Simulation summary

formula & space group & system & theory & result \\
\hline
Cs2ZnF5 & P4/mmm & - & r²SCAN & lattice constant a 6.427 Å; lattice constant c 4.135 Å; density 4.144 g/cm³; mean distance to the nearest neighbour 2.216 Å; mean distance from F to its nearest neighbour 1.929 Å \\
Sc2SiTe & R-3m & +1% equibiaxial strain in (10-10) & r²SCAN & lattice constant a 3.981 Å; lattice constant c 20.33 Å; density 4.348 g/cm³; mean distance to the nearest neighbour 2.791 Å; shortest distance from Te to its first shell of neighbours 2.997 Å; longest distance from Te to its first shell of neighbours 3.012 Å \\
SbO2At & Cmcm & - & r²SCAN+D3(BJ) & lattice constant a 3.827 Å; lattice constant b 21.12 Å; lattice constant c 3.993 Å; density 7.485 g/cm³; mean distance to the nearest neighbour 2.294 Å; shortest distance from Sb to its first shell of neighbours 1.943 Å \\
PbCdSnS3 & P3m1 & - & HSE06 & lattice constant a 4.072 Å; lattice constant c 9.928 Å; density 6.227 g/cm³; mean distance to the nearest neighbour 2.839 Å; shortest distance from S to its first shell of neighbours 2.753 Å; longest distance from S to its first shell of neighbours 2.982 Å \\